When ZnIr₂Fe (space group R3̄m) (FM configuration) is calculated with LDA, the average DOS within approximately ±0.4 eV of the Fermi level is 0.835 states/eV per atom, the spin polarisation in the vicinity of the Fermi level is 4.59 % and the maximum site-projected spin moment is 2.290 μ_B.
We ran LDA (VWN) on GaYO₃ (space group Pm3̄m) and found that its directionally averaged hole effective mass (harmonic mean) is 0.877 m_0.